DFT results

At the GFN1-xTB (tight binding) level, Ti5CN4 [C2/m, #12] (-2% equibiaxial strain in (001)) shows a V/N of 9.1 Å³ per atom.